{"formula": "gaseous Al(dmae)", "case": "name: (2-dimethylaminoethoxo)aluminium", "xc": "binary-encounter-Bethe (BEB) theory on G0W0 levels//ωB97X-D3(BJ)", "remark": "not checked against measurements", "ionization rate constant K_iz for Maxwellian electrons at T_e = 2 eV [m³/s]": 1.3e-15, "ionization rate constant K_iz for Maxwellian electrons at T_e = 3 eV [m³/s]": 7.1e-15, "ionization rate constant K_iz for Maxwellian electrons at T_e = 5 eV [m³/s]": 3.4e-14, "ionization rate constant K_iz for Maxwellian electrons at T_e = 10 eV [m³/s]": 1.5e-13}
{"formula": "gaseous Zr(NMe2)3(OSiH3)", "case": "name: tris(dimethylamido)(siloxo)zirconium", "xc": "binary-encounter-Bethe (BEB) theory on Hartree-Fock orbitals with an ωB97M-V threshold", "remark": "not checked against measurements", "ionization rate constant K_iz for Maxwellian electrons at T_e = 2 eV [m³/s]": 1.2e-15, "ionization rate constant K_iz for Maxwellian electrons at T_e = 3 eV [m³/s]": 7.6e-15, "ionization rate constant K_iz for Maxwellian electrons at T_e = 5 eV [m³/s]": 4.4e-14, "ionization rate constant K_iz for Maxwellian electrons at T_e = 10 eV [m³/s]": 2.2e-13}